First-principles data

* monoclinic Sc-Ga compound Sc₅Ga₄ (C2/m, monoclinic): HSE06 theoretical band gap 0.00 eV
* rock-salt YN (Fm3̄m, cubic), +1.12% shear strain between [001] and [110]: HSE06 theoretical band gap 1.05 eV; vs experimental value: unstrained YN (Fm-3m): band gap 1.5 eV
* hexagonal iron boride FeB (P6̄m2, hexagonal), +1.5% uniaxial strain along [1-100], other dimensions held: WC theoretical band gap 0.00 eV; vs experimental value: unstrained FeB (Pnma): band gap 0 eV (a metal, no gap)
* Pd3Se4 (C2/m): HSE06 theoretical band gap 0.00 eV
* cubic iridium selenide IrSe₂ (Pa3̄, cubic): HSE12+SOC theoretical band gap 0.00 eV; vs experimental value: IrSe2 (Pnma): optical gap 1.0 eV (298 K, approximate)
* Y2ZnN (Cmcm): vdW-DF theoretical band gap 0.00 eV
* cubic strontium scandium gold oxide Sr₂ScAuO₆ (Fm3̄m, cubic), at 6 GPa: SCAN theoretical band gap 2.26 eV
* monoclinic Se₃S (C2, monoclinic), C2 order with 0% unlike pairs: GLLB-SC theoretical band gap 2.60 eV
* rhombohedral Nb-Au compound Nb₆Au₇ (R3̄m, rhombohedral), on the lattice of Nb6Ni7: HSE06 theoretical band gap 0.00 eV
* monoclinic yttrium gallium scandium nitride Y₄GaScN₆ (C2/m, monoclinic): PBE0 theoretical band gap 2.29 eV
* orthorhombic Au₂ZnSiSe₄ (Pmn2₁, orthorhombic), -3% uniaxial strain along [001]: mTASK theoretical band gap 2.01 eV
* C5FeS5 (C2/c): HISS theoretical band gap 3.06 eV